## tetragonal AuCoLa₂C (P4/mmm)
HSE results
density of electronic states g(E) within roughly 0.4 eV on either side of the Fermi level: 0.449 states/eV per atom
Hill shear modulus: 41.30 GPa
E_Hill: 109.0 GPa
stiffness matrix element C11: 178.5 GPa
stiffness matrix element C12: 54.55 GPa
stiffness matrix element C13: 41.88 GPa

## tetragonal copper thiophosphate (I-42m), Si_P center, 1 in 4
HSE results
remark: doubtful: it includes the strain energy of another functional's geometry
substitutional energy: -0.7 eV

## CoPdNi4 (P4mm)
r²SCAN results
density of electronic states g(E) within roughly 0.4 eV on either side of the Fermi level: 1.078 states/eV per atom
near-E_F spin polarization: -71.68 %
Hill shear modulus: 92.73 GPa
E_Hill: 242.3 GPa
stiffness matrix element C11: 375.8 GPa
stiffness matrix element C12: 96.20 GPa

## monoclinic Nb₉Te₁₆Se₂ (Cm), middle pair
HSE12 results
remark: doubtful: it includes the strain energy of another functional's geometry
energy change ΔE on forming the pair from isolated defects: 0.257 eV

## kotulskite (palladium monotelluride) (P6₃/mmc), (10-10) surface plane, 10.8 Å film
HSE results
WF: 4.9 eV

## KNa2SbCl6 (R3), Cd substituting for Na (site 1 of 2), 1 in 8
r²SCAN results
total magnetic moment per cell: 0.998 Bohr magnetons
largest single-site spin moment (m_max): 0.128 Bohr magnetons

## orthorhombic Al₃Ni₅ (Cmmm), Cu_Al center (next to 4 Al and 8 Ni), 1 in 12
HSE results
density of electronic states g(E) within roughly 0.4 eV on either side of the Fermi level: 0.245 states/eV per atom

## monoclinic Al₂GaTe₃ (C2/m)
MACE-MPA-0+D3(BJ) (machine-learned potential) results
Hill shear modulus: 13.44 GPa
E_Hill: 33.59 GPa
Poisson's ratio (Voigt–Reuss–Hill average): 0.249

## tetragonal Zn₃Zr₂ (P4/mbm)
r²SCAN+D3(BJ)-ATM results
density of electronic states g(E) within roughly 0.2 eV on either side of the Fermi level: 0.320 states/eV per atom

## rhombohedral Al₄PtRu₃ (R-3m)
optB88-vdW results
density of electronic states g(E) within roughly 0.4 eV on either side of the Fermi level: 0.411 states/eV per atom

## monoclinic GaBP₂ (Pm), neutral Ga_B center (site 1 of 3), 24-atom cell, from the pure elements
PBEsol+D3(BJ) results
remark: doubtful: it includes the strain energy of another functional's geometry
E_form: -0.7 eV

## Ti2MoAlC2 (P63mc), neutral Ti-on-Al antisite, 48-atom cell, from the pure elements
N12 results
remark: doubtful: it includes the strain energy of another functional's geometry
E_form: 0.9 eV

## nickel, W_Ni center, 6.25% W
GGA-PBEsol results
density of electronic states g(E) within roughly 0.4 eV on either side of the Fermi level: 1.540 states/eV per atom
near-E_F spin polarization: -32.42 %
largest single-site spin moment (m_max): 0.416 Bohr magnetons

## tetragonal Pd₅MgSrP₂ (P4/mmm), neutral Mgᵢ center, 36-atom cell, from the pure elements
r²SCAN-L results
remark: doubtful: it includes the strain energy of another functional's geometry
E_form: 2.7 eV

## tetragonal PdIrLa₂ (P4/mmm)
GGA-PBEsol results
density of electronic states g(E) within roughly 0.4 eV on either side of the Fermi level: 0.609 states/eV per atom

## orthorhombic Ni₃Pt₃Ge₄ (Amm2), neutral V_Ni center (9-fold site), 30-atom cell
HSE results
density of electronic states g(E) within roughly 0.4 eV on either side of the Fermi level: 0.300 states/eV per atom

## tetragonal Ga₂Pt₄Sr(001) surface (P4₂/mnm), 10.0 Å film
optB88-vdW results
remark: doubtful
density of electronic states g(E) within roughly 0.2 eV on either side of the Fermi level: 0.368 states/eV per atom

## hexagonal Fe₃Ti₃As₂P (P-6)
optB88-vdW results
density of electronic states g(E) within roughly 0.4 eV on either side of the Fermi level: 0.802 states/eV per atom

## monoclinic Sb₂AsS₂ (C2/m), Ag_Sb center (3-fold site), 1 in 12
rVV10 results
substitutional energy: 1.5 eV

## ZrCoPt2, (100) film, about 8 Å thick ({110} on the underlying tetragonal axes)
HSE results
density of electronic states g(E) within roughly 0.2 eV on either side of the Fermi level: 0.387 states/eV per atom
near-E_F spin polarization: -35.63 %
largest single-site spin moment (m_max): 2.087 Bohr magnetons

## tetragonal RuMoHf₂ (P4/mmm)
GGA-PBEsol results
density of electronic states g(E) within roughly 0.2 eV on either side of the Fermi level: 0.753 states/eV per atom
average Fermi velocity: 5.540 10⁵ m/s
Hill shear modulus: 83.42 GPa
E_Hill: 218.8 GPa
stiffness matrix element C11: 312.3 GPa
stiffness matrix element C12: 149.6 GPa

## tetragonal CoMn₃ (I4/mmm)
LDA results
total magnetic moment per atom: 0.0 μB per atom

## SrPd2GaSi (P4/nmm), neutral Si vacancy, 40-atom cell, from the pure elements
MS0 results
remark: doubtful: it includes the strain energy of another functional's geometry
E_form: 1.2 eV

## LiNbO2 (R3m), (11-20) surface, 10.1 Å film
HISS+SOC results
remark: doubtful: it includes the strain energy of another functional's geometry
specific surface energy: 2.5 J m⁻²